{"compound": "reaction MoCp(CO)2(NO)* → MoCp(CO)2* + NO* on Mo(321) precovered with 1.8 (Cp) per nm²", "system": "1.67 nm² cell", "method": "harmonic transition-state theory on r2SCAN+rVV10//rev-vdW-DF2", "remark": "the same calculation in rev-vdW-DF2 missed its lab check on clean surfaces' barriers; an adsorbed state may be short-lived; the saddle has no imaginary mode on a rigid slab; may be too fast, as any rise to the separated fragments isn't counted", "log10(kf/s⁻¹) at 200 °C": 1.7, "log10(kf/s⁻¹) at 300 °C": 3.6, "log10(kf/s⁻¹) at 400 °C": 5.0}
{"compound": "ligand-loss step in which adsorbed Ir(CH3C(O)CHC(CH2)O)(acac)2 sheds its CH3C(O)CHC(CH2)O ligand, which stays adsorbed, leaving Ir(acac)2*, on Ir(100)", "system": "acac: acetylacetonate", "method": "harmonic transition-state theory on r2SCAN+rVV10//rev-vdW-DF2", "remark": "the same calculation in rev-vdW-DF2 missed its lab check on barriers; the barrier may be too low, as DFT didn't follow the whole path", "log10(kf/s⁻¹) at 200 °C": 6.6, "log10(kf/s⁻¹) at 300 °C": 8.1, "log10(kf/s⁻¹) at 400 °C": 9.1, "log10 kb (s⁻¹ per site, unit coverages) at 300 °C": -4.0}
{"compound": "transfer of one hydrogen atom from CH3CH(CH3)OH* to the surface, leaving CH3C(CH3)OH*, on Ru(0001) initially covered with 1.9 Cp rings/nm²", "system": "1.59 nm² cell", "method": "harmonic transition-state theory on rev-vdW-DF2", "remark": "this method missed its lab check on clean surfaces' barriers; may be too fast, as any rise to the separated fragments isn't counted", "log10(kf/s⁻¹) at 200 °C": 3.8, "log10(kf/s⁻¹) at 300 °C": 5.3, "log10(kf/s⁻¹) at 400 °C": 6.3}
{"compound": "H-elimination step cyclo[C(CHCH3)CH(O)CHCHCH]* → cyclo[C(CHCH2)CH(O)CHCHCH]* + H* on an Rh(100) slab", "method": "harmonic transition-state theory on r2SCAN+rVV10//rev-vdW-DF2", "remark": "the same calculation in rev-vdW-DF2 missed its lab check on barriers", "log10(kf/s⁻¹) at 200 °C": 10.9, "log10(kf/s⁻¹) at 300 °C": 11.2, "log10(kf/s⁻¹) at 400 °C": 11.4, "log10 kb (s⁻¹ per site, unit coverages) at 300 °C": 6.5}
{"compound": "reaction Al(N(CH3)2)3F* → Al(N(CH3)2)3* + F* on Al-terminated D023-ZrAl3(110)", "method": "harmonic transition-state theory on optB88-vdW//rev-vdW-DF2", "remark": "the same calculation in rev-vdW-DF2 missed its lab check on barriers", "log10(kf/s⁻¹) at 200 °C": 8.5, "log10(kf/s⁻¹) at 300 °C": 9.4, "log10(kf/s⁻¹) at 400 °C": 10.1, "log10 kb (s⁻¹ per site, unit coverages) at 300 °C": 6.8}
{"compound": "the reaction HfCpN* + H* → HfN* + CpH* on Hf/N-terminated HfN(100)", "method": "harmonic transition-state theory on rev-vdW-DF2", "remark": "this method missed its lab check on barriers; the saddle is only one stage's, and another may be higher; DFT didn't follow the whole path", "log10 of the forward reaction rate per site in s⁻¹ at unit coverages and 200 °C": -9.4, "log10 of the forward reaction rate per site in s⁻¹ at unit coverages and 300 °C": -5.6, "log10 of the forward reaction rate per site in s⁻¹ at unit coverages and 400 °C": -2.9, "log10 kb (s⁻¹ per site, unit coverages) at 300 °C": 5.9}